Simulation summary

- bixbyite indium sesquioxide [Ia-3], In vacancy next to a W substitutional on In, charge +1, spin 1/2, on the In site with 6 O at a mean 2.18 Å and the In site with 6 O at a mean 2.19 Å, about C1 symmetry, nucleus: In with 6 O at 2.13 to 2.22 Å, 4.15 Å from the atom with the most spin: DD-PBE0 on HSE06 geometries (remark: this charge is never the stable one) quadrupolar coupling constant CQ of ¹¹⁵In 166 MHz, atomic spin population (Voronoi partitioning) 0.000 electrons
- indium gallium zinc oxide [P2/m], W substitutional on In next to a Li substitutional on Zn, Ga and Zn ordered in rows, charge +1, spin 1/2, on the In site with 6 O at a mean 2.19 Å, about C1 symmetry, nucleus: In with 6 O at 2.13 to 2.29 Å, 3.34 Å from the atom with the most spin: HSE06 (remark: sensitive to the k-mesh) quadrupolar coupling constant CQ of ¹¹⁵In 173 MHz, asymmetry parameter η 0.59, atomic spin population (Voronoi partitioning) 0.017 electrons, site-projected net spin of s character (PAW sphere) 0.014 electrons, site-projected net spin of p character (PAW sphere) 0.005 electrons, atomic d spin population ρd (PAW sphere) 0.001 electrons
- β-gallia [C2/m], Mg substitutional on Ga next to an In substitutional on Ga, charge 0, spin 1/2, on the Ga site with 6 O at a mean 2.00 Å and the Ga site with 6 O at a mean 2.00 Å, about C1 symmetry, nucleus: In with 6 O at 2.08 to 2.20 Å, part of the defect, 4.8 Å from the atom with the most spin: PBEsol on HSE06 geometries quadrupolar coupling constant CQ of ¹¹⁵In 124 MHz, atomic spin population (Voronoi partitioning) 0.001 electrons